formula, space group, case, functional, remark, ΔE_f [eV per atom], experiment
HfWCAl, "R3m, rhombohedral", -, PBEsol, -, -0.35, -
HfSO5, "Pnma, orthorhombic", -, r2SCAN, -, -2.43, -
Li4VH4, "I4/m, tetragonal", -, PBE, not the ground state; doubtful: it includes the strain energy of another functional's geometry, -0.19, -
MnNiSi, Pnma, -, PBE, -, -0.48, -
NiAs-type nickel(II) telluride, -, -, PBE, -, -0.19, "formation enthalpy -8.52 kcal/mol (NiAs type, 298 K)"
K2YAuCl6, "Fm-3m, cubic", -, WC, doubtful: it includes the strain energy of another functional's geometry, -1.77, -
InSbSe2Te, "R3m, rhombohedral", -, LDA, -, -0.28, -
MoCo2, "Fd-3m, cubic", -, BLYP, doubtful: it includes the strain energy of another functional's geometry, 0.11, -
ordered Si0.5Sn0.5, "P-3m1, trigonal", -, revPBE, doubtful: it includes the strain energy of another functional's geometry, 0.28, -
La5ScO9, "R3, rhombohedral", -, WC, -, -3.56, -
NaOH, Pbcm, -, PBEsol+D3, -, -1.50, "NaOH (rhombic, Cmcm): formation enthalpy -425 kJ/mol (298 K)"
B2 lithium auride, -, -, SevenNet-0 (machine-learned potential), -, -0.52, -
NiCu8Sn3, I-4m2, -, PBEsol, -, 0.00, -
ZnPbPAs, "I212121, orthorhombic", -, PBE+D3(BJ), doubtful: it includes the strain energy of another functional's geometry, 0.04, -
Sb2Ga2P3As, "Pm, monoclinic", -, MACE-MPA-0 (machine-learned potential), -, -0.07, -
Cs2SnGeI6, "P4/m, tetragonal", -, PBE, doubtful: it includes the strain energy of another functional's geometry, -1.01, -
Ga4TeSe2S, "P3m1, trigonal", -, LDA, -, -0.50, -
ordered HgTe0.75Se0.25, "P-43m, cubic", -, r2SCAN+D3(BJ), doubtful: it includes the strain energy of another functional's geometry, -0.17, -
ZrWN2, "P-6m2, hexagonal", -, PET-OMAD-S (machine-learned potential), -, -1.06, -
SnBiSbTe4, "R3m, rhombohedral", -, rVV10, -, -0.21, -
AsSc3SeTe5, "Cm, monoclinic", -, PBE+D3(BJ), -, -0.88, -
HfSSe, -, two-dimensional structure, r2SCAN, doubtful: it includes the strain energy of another functional's geometry, -1.66, -
ZrWSiN, "R3m, rhombohedral", -, PET-OMat-S (machine-learned potential), -, -0.44, -
Pt8Ge3Si5, Pm, -, PBE, -, -0.59, -